Calculated properties

Crystal  System  Method  Remark  Result
gaseous Bi(OtBu)  name: (tert-butoxo)bismuth  PBE0-D3(BJ)//ωB97X-D3(BJ)  not checked against measurements  vertical ionization energy 7.35 eV; adiabatic ionization energy 7.31 eV; vertical electron affinity 1.03 eV; adiabatic electron affinity 1.23 eV; anion vertical detachment energy 1.24 eV
gaseous Al(SiMe3)Cl2  name: dichloro(trimethylsilyl)aluminium  PBE0-D3(BJ)//ωB97X-D3(BJ)  not checked against measurements  vertical ionization energy 9.18 eV; adiabatic ionization energy 8.37 eV; vertical electron affinity 0.25 eV; adiabatic electron affinity 1.05 eV; anion vertical detachment energy 1.97 eV
gaseous Fe(CO)4  name: tetracarbonyliron  r2SCAN-D4//ωB97X-D3(BJ)  not checked against measurements; a ground state's spin is unsure  vertical ionization energy 8.56 eV; adiabatic electron affinity 2.58 eV
gaseous Si(SiH3)F  name: fluoro(silyl)silicon  ωB97M-V//ωB97X-D3(BJ)  -  vertical ionization energy 8.57 eV; adiabatic ionization energy 8.19 eV
gaseous Te(SiH3)2  name: bis(silyl)tellurium  B2GP-PLYP-D3(BJ)//ωB97X-D3(BJ)  not checked against measurements  vertical ionization energy 8.47 eV; adiabatic ionization energy 8.15 eV; adiabatic electron affinity 0.19 eV; anion vertical detachment energy 1.67 eV
gaseous SnF(OH)2  name: fluorodihydroxotin  ωB97M-V//ωB97X-D3(BJ)  not checked against measurements  vertical ionization energy 9.68 eV; adiabatic ionization energy 8.70 eV; vertical electron affinity 2.56 eV; adiabatic electron affinity 3.34 eV; anion vertical detachment energy 3.92 eV
gaseous SnH3Ph  name: trihydrido(phenyl)tin  CCSD(T)//ωB97X-D3(BJ)  not checked against measurements  vertical ionization energy 9.28 eV; adiabatic ionization energy 8.96 eV
gaseous NbFCl3  name: trichlorofluoroniobium  B2GP-PLYP-D3(BJ)//ωB97X-D3(BJ)  not checked against measurements  vertical ionization energy 8.01 eV; adiabatic ionization energy 7.76 eV; vertical electron affinity 1.74 eV; adiabatic electron affinity 2.26 eV; anion vertical detachment energy 2.68 eV
gaseous Se(NH2)2  name: diamidoselenium  ωB97M-V//ωB97X-D3(BJ)  not checked against measurements  vertical ionization energy 8.87 eV; adiabatic ionization energy 8.01 eV
gaseous AlCl3(AsH3)  name: (arsine)trichloroaluminium  PBE0-D3(BJ)//ωB97X-D3(BJ)  not checked against measurements  vertical ionization energy 10.55 eV; adiabatic electron affinity 1.03 eV; anion vertical detachment energy 2.45 eV
gaseous ZrCpH  name: (cyclopentadienyl)hydridozirconium  r2SCAN-D4//ωB97X-D3(BJ)  not checked against measurements  vertical ionization energy 6.28 eV; adiabatic ionization energy 6.02 eV; vertical electron affinity 0.60 eV
gaseous Zr(NEtMe)3  name: tris(ethylmethylamido)zirconium  PBE0-D3(BJ)//ωB97X-D3(BJ)  not checked against measurements  vertical ionization energy 5.13 eV; adiabatic ionization energy (the cation is rearranged) 4.71 eV
gaseous CHF2O  name: difluoromethoxy radical  ωB97M-V//ωB97X-D3(BJ)  not checked against measurements  vertical ionization energy 13.15 eV; adiabatic ionization energy (the cation is rearranged) 7.30 eV; vertical electron affinity 3.05 eV; anion vertical detachment energy 4.36 eV
gaseous AsOBr  name: bromooxoarsenic  PBE0-D3(BJ)//ωB97X-D3(BJ)  not checked against measurements  vertical ionization energy 10.52 eV; adiabatic ionization energy 10.32 eV; vertical electron affinity 1.60 eV; adiabatic electron affinity 1.88 eV; anion vertical detachment energy 2.09 eV
gaseous TaCl5  name: tantalum pentachloride  r2SCAN-D4//ωB97X-D3(BJ)  not checked against measurements  vertical ionization energy 10.59 eV; adiabatic ionization energy 10.08 eV; vertical electron affinity 2.10 eV; adiabatic electron affinity 2.35 eV; anion vertical detachment energy 2.58 eV
gaseous GaMe(dmae)  name: (2-dimethylaminoethoxo)(methyl)gallium  PBE0-D3(BJ)//ωB97X-D3(BJ)  not checked against measurements  vertical ionization energy 6.30 eV; adiabatic ionization energy 5.11 eV; vertical electron affinity 0.19 eV; adiabatic electron affinity 0.79 eV; anion vertical detachment energy 1.34 eV
gaseous TiCl(NH2)  name: amidochlorotitanium  r2SCAN-D4//ωB97X-D3(BJ)  not checked against measurements  vertical ionization energy 7.33 eV; adiabatic ionization energy 7.11 eV; vertical electron affinity 0.60 eV; adiabatic electron affinity 0.66 eV; anion vertical detachment energy 0.72 eV
gaseous FeCpCl(CO)2  name: dicarbonylchloro(cyclopentadienyl)iron  r2SCAN-D4//ωB97X-D3(BJ)  not checked against measurements  vertical ionization energy 7.81 eV; adiabatic ionization energy 7.69 eV; vertical electron affinity 0.75 eV; adiabatic electron affinity 1.52 eV; anion vertical detachment energy 2.07 eV
gaseous CuCp(C2H4)  name: (cyclopentadienyl)(ethylene)copper  B2GP-PLYP-D3(BJ)//ωB97X-D3(BJ)  not checked against measurements  vertical ionization energy 7.58 eV; adiabatic ionization energy 7.48 eV
gaseous TaCl4(NC4H8)  name: tetrachloro(pyrrolidino)tantalum  r2SCAN-D4//ωB97X-D3(BJ)  not checked against measurements  vertical ionization energy 9.08 eV; adiabatic ionization energy 8.11 eV; adiabatic electron affinity 1.74 eV; anion vertical detachment energy 2.06 eV
gaseous Si(vinyl)4  name: tetravinylsilane  ωB97M-V//ωB97X-D3(BJ)  not checked against measurements  vertical ionization energy 9.65 eV; adiabatic ionization energy (the cation is rearranged) 7.55 eV
gaseous BrF4  name: bromine tetrafluoride  r2SCAN-D4//ωB97X-D3(BJ)  not checked against measurements  vertical ionization energy 12.04 eV; adiabatic ionization energy 11.00 eV; vertical electron affinity 3.56 eV; adiabatic electron affinity 5.05 eV; anion vertical detachment energy 5.29 eV
gaseous Hf(OMe)4(CO)  name: carbonyltetramethoxohafnium  r2SCAN-D4//ωB97X-D3(BJ)  not checked against measurements  vertical ionization energy 8.46 eV; adiabatic ionization energy 8.32 eV; adiabatic electron affinity 0.69 eV; anion vertical detachment energy 1.73 eV
gaseous HfF3(OH)  name: trifluoro(hydroxo)hafnium  B2GP-PLYP-D3(BJ)//ωB97X-D3(BJ)  not checked against measurements  vertical ionization energy 12.99 eV; adiabatic ionization energy 12.03 eV; adiabatic electron affinity 0.03 eV; anion vertical detachment energy 1.81 eV